1. CHCHCCH2O(ads) → CHCHCCHO(ads) + H(ads) on the Ru(10-15) surface: harmonic transition-state theory on r2SCAN+rVV10//rev-vdW-DF2 (remark: the same calculation in rev-vdW-DF2 missed its lab check on barriers) log10(k_f/s⁻¹) at 200 °C 8.1, log10(k_f/s⁻¹) at 300 °C 9.1, log10(k_f/s⁻¹) at 400 °C 9.8, log10 of the reverse rate constant in s⁻¹ at 300 °C, per site at unit coverages 3.2
2. reaction Mo(CH2CHCH2)Cp(CO)2* → Mo(CH2CHCH2)Cp(CO)* + CO* on Mo(321): harmonic transition-state theory on r2SCAN+rVV10//rev-vdW-DF2 (remark: the same calculation in rev-vdW-DF2 missed its lab check on barriers; the barrier may be far too high, as the path may not begin at the reactant's lowest pose) log10(k_f/s⁻¹) at 200 °C -4.6, log10(k_f/s⁻¹) at 300 °C -1.3, log10(k_f/s⁻¹) at 400 °C 1.0, log10 of the reverse rate constant in s⁻¹ at 300 °C, per site at unit coverages -10.8, common logarithm of the reaction probability per molecule striking the surface from the gas at 300 °C 0.0
3. reaction Mo(CH3NCH2)(N(CH3)2)* → Mo(N(CH3)2)* + CH3NCH2* on Si-terminated tetragonal MoSi2(112): harmonic transition-state theory on rev-vdW-DF2 (remark: this method missed its lab check on barriers) log10(k_f/s⁻¹) at 200 °C 0.8, log10(k_f/s⁻¹) at 300 °C 3.1, log10(k_f/s⁻¹) at 400 °C 4.8, log10 of the reverse rate constant in s⁻¹ at 300 °C, per site at unit coverages 7.2
4. the reaction CH3N(CH)CHCHN(CH2)CH2* → CH3N(C)CHCHN(CH2)CH2* + H* on Ni-terminated δ-Ni2Si(100) (axes b < a < c): harmonic transition-state theory on RPBE//rev-vdW-DF2 log10(k_f/s⁻¹) at 200 °C 3.0, log10(k_f/s⁻¹) at 300 °C 4.8, log10(k_f/s⁻¹) at 400 °C 6.1, log10 of the reverse rate constant in s⁻¹ at 300 °C, per site at unit coverages 6.1
5. CH2NH2(ads) → CHNH2(ads) + H(ads) on the Ir(111) surface: harmonic transition-state theory on RPBE//rev-vdW-DF2 log10(k_f/s⁻¹) at 200 °C 7.5, log10(k_f/s⁻¹) at 300 °C 8.4, log10(k_f/s⁻¹) at 400 °C 9.1, log10 of the reverse rate constant in s⁻¹ at 300 °C, per site at unit coverages 7.1
6. N2H4(ads) → NH2NH(ads) + H(ads) on Rh(111) at a CH2CHCH2 precoverage of 2.0 nm⁻², 1.01 nm² cell: harmonic transition-state theory on r2SCAN+rVV10//rev-vdW-DF2 (remark: the same calculation in rev-vdW-DF2 missed its lab check on clean surfaces' barriers; the slab's lower magnetic state isn't used) log10(k_f/s⁻¹) at 200 °C 6.5, log10(k_f/s⁻¹) at 300 °C 7.5, log10(k_f/s⁻¹) at 400 °C 8.1, log10 of the reverse rate constant in s⁻¹ at 300 °C, per site at unit coverages 2.5
7. surface dissociation step CH2CHC* + * → CHCHC* + H* on Al/Sc-terminated Al3Sc(111): harmonic transition-state theory on rev-vdW-DF2 (remark: this method missed its lab check on barriers) log10(k_f/s⁻¹) at 200 °C 8.2, log10(k_f/s⁻¹) at 300 °C 9.0, log10(k_f/s⁻¹) at 400 °C 9.5, log10 of the reverse rate constant in s⁻¹ at 300 °C, per site at unit coverages 6.6
8. the reaction C2H2* → CHC* + H* on Al/Ir-terminated IrAl(110): harmonic transition-state theory on optB88-vdW//rev-vdW-DF2 (remark: the same calculation in rev-vdW-DF2 missed its lab check on barriers) log10(k_f/s⁻¹) at 200 °C -3.1, log10(k_f/s⁻¹) at 300 °C -0.1, log10(k_f/s⁻¹) at 400 °C 2.0, log10 of the reverse rate constant in s⁻¹ at 300 °C, per site at unit coverages 2.8, common logarithm of the reaction probability per molecule striking the surface from the gas at 300 °C 0.0
9. decomposition of C2H4* to CH2CH* + H* over Al/Ni-terminated NiAl(110) in the presence of coadsorbed Al(CH3) (6.4 nm⁻²), 0.94 nm² cell: harmonic transition-state theory on rev-vdW-DF2 (remark: this method missed its lab check on clean surfaces' barriers; the layer rearranges into a higher form than its reference, and a lower one may exist; only an estimate, as no saddle converged) log10(k_f/s⁻¹) at 200 °C -3.3, log10(k_f/s⁻¹) at 300 °C -0.9, log10(k_f/s⁻¹) at 400 °C 0.8, log10 of the reverse rate constant in s⁻¹ at 300 °C, per site at unit coverages 7.1, base-10 logarithm of the reaction probability per incident gas molecule at 300 °C, if not blocked by the layer -13.8
10. reaction Co(tmeda)Cl* + Al(CH3)2Cl2* → Co(tmeda)(CH3)Cl* + Al(CH3)Cl2* on Al/Co-terminated CoAl(110), tmeda: tetramethylethylenediamine: harmonic transition-state theory on RPBE//rev-vdW-DF2 (remark: a bond is so stretched that an adsorbate may be little more than its pieces; a pose with a barely broken bond is lower; the barrier may be far too high, as the path may not begin at the reactant's lowest pose; only an estimate, as no saddle converged) log₁₀(k_1/s⁻¹), forward step, per site with θ = 1 for each adsorbed reactant, T = 200 °C -18.5, log₁₀(k_1/s⁻¹), forward step, per site with θ = 1 for each adsorbed reactant, T = 300 °C -13.3, log₁₀(k_1/s⁻¹), forward step, per site with θ = 1 for each adsorbed reactant, T = 400 °C -9.6